DFT results

Task: estimate the GGA-PBE result for RuNbO4 in Cmmm (at 15 GPa).
Answer: longest distance from O to its first shell of neighbours 2.000 Å and change in volume -6.105 %

Task: estimate the GGA-PBEsol result for LiNbO3 in C2/m (+1% biaxial strain in the (001) plane).
Answer: longest distance from O to its first shell of neighbours 2.081 Å and strain normal to the (001) plane 0.447 %

Task: estimate the GGA-PBE result for Nb2O5 (niobia) in Pmmn (+2.4% biaxial strain in the (001) plane).
Answer: longest distance from O to its first shell of neighbours 2.274 Å and strain normal to the (001) plane -1.239 %

Q: What does r²SCAN give for SnGe2SiO8 in C2/m (-0.5% biaxial strain in the (001) plane)?
A: The longest distance from O to its first shell of neighbours is 2.027 Å and the strain normal to the (001) plane is 0.524 %.

Task: estimate the GGA-PBEsol result for NaLiTi2O4 in C2/m (-2% biaxial strain in the (001) plane).
Answer: longest distance from O to its first shell of neighbours 2.254 Å and strain normal to the (001) plane 0.985 %

Task: estimate the PBE+D3(BJ) result for CrO3 (chromium(VI) oxide) in Ama2.
Answer: longest distance from O to its first shell of neighbours 1.756 Å

Q: What does r²SCAN give for HfZr2TiO8 in Cmm2 (-4.5% biaxial strain in the (001) plane)?
A: The longest distance from O to its first shell of neighbours is 2.118 Å and the strain normal to the (001) plane is 3.401 %.

Task: estimate the GGA-PBEsol result for MgZn2O3 in Imm2 (-2.4% uniaxial strain along [001]).
Answer: longest distance from O to its first shell of neighbours 1.979 Å and mean transverse strain 1.037 %

Q: What does GGA-PBE give for TaNbO5 in Pmm2 (+0.5% uniaxial strain along [001])?
A: The longest distance from O to its first shell of neighbours is 2.203 Å and the mean transverse strain is -0.180 %.

Task: estimate the r2SCAN+D3(BJ) result for H2SeO3 in P1 (at 6 GPa).
Answer: longest distance from O to its first shell of neighbours 1.683 Å and change in volume -16.00 %

Task: estimate the GGA-PBE result for CdSnSiGeO7 in P1 (-1% biaxial strain in the (001) plane).
Answer: longest distance from O to its first shell of neighbours 1.782 Å and strain normal to the (001) plane 1.127 %

Q: What does r²SCAN give for Ba3HfTi2O9 in Pmm2 (-0.8% uniaxial strain along [010])?
A: The longest distance from O to its first shell of neighbours is 2.092 Å and the mean transverse strain is 0.242 %.